First-principles data

Compound & System & Functional & Remark & Result \\
\hline
free-standing ZrO2 slab (parent phase: monoclinic P21/c, orientation: (-111), cation layers: 6) & bare, doped with 1 Y for Zr and 1 interstitial H per 44 Å² cell, dopants in the middle layers & LDA on r²SCAN+rVV10 geometries & not checked against measurements & doping energy with bixbyite Y2O3 and H2O as reservoirs and monoclinic ZrO2 as product phase -0.243 eV per Y; magnitude of the dopant-induced change in the vacuum potential step across the slab 0.14 eV \\
a free-standing (001) film of 6 cation layers cut from antipolar orthorhombic (Pbca) HfO2 & indexed on a 10.0 × 5.2 × 5.0 Å cell, bare, doped with 2 Y for Hf and 1 O vacancy per 52 Å² cell, dopants in the middle layers & r²SCAN on r²SCAN+rVV10 geometries & not checked against measurements; includes a rearrangement of a face & energy of solution of cubic bixbyite Y2O3 with formation of monoclinic HfO2 0.384 eV per Y; magnitude of the dopant-induced change in the vacuum potential step across the slab 1.18 eV \\
free-standing Hf0.5Zr0.5O2 slab (parent phase: monoclinic P21/c, orientation: (001), cation layers: 6) & Hf and Zr in alternate planes, 2×1 cell, bare, doped with 2 Y for Hf and 1 O vacancy per 53 Å² cell, dopants in the middle layers & r²SCAN+rVV10 & not checked against measurements & energy of solution of cubic bixbyite Y2O3 with formation of monoclinic HfO2 0.553 eV per Y \\